Calculated properties

compound & symmetry & case & method & result & lab value \\
\hline
calcium ferrite-type CaAl₂O₄ & - & - & G0W0 from r²SCAN & calculated E_g,dir − E_g (G0W0, no excitonic effects) 0.00 eV & - \\
W24Mo7Sn & Fm-3m & (331) surface & r²SCAN & surface formation energy 3.4 J m-2 & - \\
monoclinic Sr₃Ga₂N₄ & No. 15 & - & r²SCAN & ρ_calc 5.40 g/cc; energy above the convex hull of competing phases 12 meV per atom; cohesive energy (E_coh) 4.14 eV per atom & Sr3Ga2N4 (orthorhombic): density 5.204 g/cm³ (calculated from X-ray cell) \\
triclinic BiCu₈Ga₇O₁₆ & No. 1 & - & r²SCAN & modulus of elasticity in shear 28 GPa; E-modulus 75 GPa & - \\
orthorhombic Bi₂TiO₅ & No. 36 & - & r²SCAN & electronic contribution to the dielectric constant from r2SCAN 5.09 & - \\
Cs4OBr2 & I4/mmm & - & r²SCAN & net magnetic moment μ 0.0 Bohr magnetons per atom & - \\
Mo5C2 & C2/c & - & r²SCAN & net magnetic moment μ 0.0 Bohr magnetons per atom & - \\
orthorhombic ordered Hf₀.₅Ti₁.₅N & No. 38 & point defect V_{N} (q = 0), N-rich conditions & GGA-PBEsol & defect formation energy 4.5 eV & - \\
pyrochlore iridate Y₂Ir₂O₇ & - & species: O2 & r²SCAN & O₂ release energy 2.99 eV per molecule; first-stage gravimetric O₂ release capacity 9.5 % & - \\
monoclinic MoAs₂Te₂O₁₀ & No. 15 & - & HSE & calculated band gap E_g 3.7 eV & - \\
triclinic TiTa₄S₁₀ & No. 2 & - & r²SCAN & ρ_calc 5.90 g/cc; energy above the convex hull of competing phases 12 meV per atom; cohesive energy (E_coh) 5.65 eV per atom; total density of states (TDOS) at E_F 0.45 per eV per atom & - \\
tetragonal AgMg₂AlS₄ & No. 121 & - & r²SCAN+rVV10 & net magnetic moment μ 0.0 Bohr magnetons per atom & - \\
monoclinic Mn₃FeP₄ & No. 6 & - & r²SCAN & lowest antisite pair formation energy 0.01 eV & - \\
hexagonal ScCuSn & No. 186 & - & r²SCAN+rVV10 & heat of formation -0.6 eV per atom & - \\
cubic Re₃Pd & No. 221 & - & r²SCAN & ρ_calc 18.98 g/cc; cohesive energy (E_coh) 6.58 eV per atom; total density of states (TDOS) at E_F 0.626 per eV per atom & - \\
chalcopyrite cadmium tin phosphide (211) & No. 122 & - & r²SCAN+rVV10 & surface formation energy 0.9 J m-2 & - \\